chalcopyrite MgSiAs2, biaxial ε_∥ = +1.5%, (001) plane by SevenNet-l3i5+D3(BJ) (machine-learned potential) -> lowest zone-center optical phonon frequency (negative if imaginary) 69.94 cm-1
FrRbK2OBr2 [I4mm] by HSE -> calculated VBM–CBM gap 2.11 eV
Ca2LaGaN (calcium lanthanum gallium nitride) [P4/mmm] by GGA-PBEsol -> calculated VBM–CBM gap 0.00 eV
MgCdPb2P4 (magnesium cadmium lead phosphide) [I-4] by PET-MAD-S 1.6 (machine-learned potential) -> lowest zone-center optical phonon frequency (negative if imaginary) 55.99 cm-1, isotropic average of the lattice thermal conductivity tensor at room temperature 11.21 W/mK, lattice contribution to the thermal conductivity normal to the c axis at room temperature 11.32 W/mK, lattice thermal conductivity in the c direction at room temperature 10.98 W/mK, isotopically pure lattice thermal conductivity κ_pure at room temperature, averaged over x, y and z 11.41 W/mK
YSc5WO12 (yttrium scandium tungsten oxide) [P1], biaxial ε_∥ = +2%, (001) plane by GGA-PBEsol -> lowest zone-center optical phonon frequency (negative if imaginary) 110.7 cm-1, direction-averaged optical dielectric constant 5.159, orientationally averaged refractive index in the long-wavelength limit 2.271
Mg3SnO (magnesium tin oxide) [Pm-3m] by r²SCAN -> ρ 4.200 g/cm3, average nearest-neighbour interatomic distance 2.353 Å, cell parameter a 4.346 Å, mean Mg-site bond distance (CN = 2) 2.173 Å
YCuP (yttrium copper phosphide) [P-6m2] by optPBE-vdW -> formation energy per atom -1.03 eV/atom
W3Te5Se [Cm] by r²SCAN+rVV10 -> calculated VBM–CBM gap 1.03 eV